Calculated properties

With PBEsol, we obtain for the (11-20) surface of HfMoN2 (P-6m2) (4.4 Å film) an electron work function of 3.93 eV.
With PBEsol, we obtain for the (001) surface plane of Ti7C2N5 (C2/m) (13.2 Å thick) a surface energy γ of 2.46 J m-2.
With PET-OMat-S (machine-learned potential), we obtain for the (001) surface of FeSi-type RuSi (P213) (9.5 Å film) a surface energy γ of 2.10 J m-2.
Calculations on HfVN2 (P-6m2) with r2SCAN yield a volume of 10.1 Å³ per atom.
With PBE, we obtain for the (11-20) surface of YAuZn4 (P6/mmm) (4.4 Å film) (remark: doubtful) an electronic density of states near the Fermi level (within about 0.2 eV) of 0.631 states/eV per atom.
With r2SCAN, we obtain for the (100) surface plane of GeSc2SeTe3 (Imm2) (11.6 Å thick) (remark: doubtful: it includes the strain energy of another functional's geometry) a surface energy γ of 0.12 J m-2.
Calculations on Li2AgIn (F-43m) with WC yield an electronic density of states near the Fermi level (within about 0.2 eV) of 0.319 states/eV per atom and an average band velocity magnitude at EF of 10.37 10⁵ m/s.
Calculations on a neutral Zn monovacancy (V(Zn)) in Zn2Ga3AlO8 (R-3m) (28-atom host supercell) with PBEsol yield a total magnetization of the cell of 2 μ_B and a largest atomic spin magnetic moment of 0.423 μ_B.